1. Ra2TeH2, thin (101)-oriented layer, roughly 8 angstroms thick, using the ordered phase's crystallographic axes, outermost hydrogen atoms replaced by chlorine: r2SCAN conduction band minimum below the vacuum level 0.9 eV
2. Pt3TeSe5 [#146], nanosheet, 1 layer thick: LDA (remark: doubtful) E_vac − E_VBM 5.6 eV
3. BaAl2S4(100) [#125], 7.7 Å thick: HISS+SOC conduction band minimum below the vacuum level 2.5 eV
4. SiC [P3m1], Ge substituting for C (site 1 of 5), 1 in 35: HSE06 ΔE_sub 4.6 eV
5. Ga3AlN2As2(010) [#8], 3.5 Å thick: HISS+SOC calculated E_gap 3.4 eV
6. Ba3PdSn3 [#2], H_i (q = 0) center, 28 atoms/cell: PBEsol greatest distance moved by any host atom 0.220 Å
7. La12Y3In [#123]: HISS density of electronic states g(E) within roughly 0.4 eV on either side of the Fermi level 1.144 states/eV per atom
8. Pt2Si [P-62m]: PBEsol+SOC (remark: doubtful) density of electronic states g(E) within roughly 0.4 eV on either side of the Fermi level 0.240 states/eV per atom